MACE-MPA-0 (machine-learned potential) gives Ga2InBAs4 [P-4m2, #115] a volume of 22.5 Å³ per atom. DFT-PBEsol predicts that Pd5FeSb [P4/mmm, #123] (uniaxial strain ε = -2.25% along [110]) has a density of states within about 0.4 eV of the Fermi level of 0.542 states/eV per atom, a largest spin moment on one atom of 3.399 μB, an energy relative to the unstrained cell of 4.689 meV/atom and a uniaxial stress, positive in tension of -4.296 GPa. DFT-r2SCAN predicts that Bi2AlSr [P4/mmm, #123] has a volume of 29.6 Å³ per atom. DFT-r2SCAN gives MgPb3S4 [Pmn21, #31] a volume of 25.1 Å³ per atom. DFT-HSE06 gives VCa2O3 [Immm, #71] a calculated band gap of 3.56 eV. DFT-r2SCAN gives Zr2TiC2 [Immm, #71] (using the HfZr2C2 cell parameters) an elastic Debye temperature of 540.3 K. PET-OMAD-S (machine-learned potential) gives rock-salt InP [Fm-3m] (+2.4% uniaxial strain along [110], other dimensions held) an energy relative to the unstrained cell of 4.528 meV/atom and a uniaxial stress, positive in tension of 2.910 GPa. DFT-r2SCAN predicts that Ni3PtBa2 [R-3m, #166] (uniaxial strain ε = +2% along [0001]) has a density of states within about 0.2 eV of the Fermi level of 0.483 states/eV per atom, an energy relative to the unstrained cell of 1.729 meV/atom and a uniaxial stress, positive in tension of 1.392 GPa.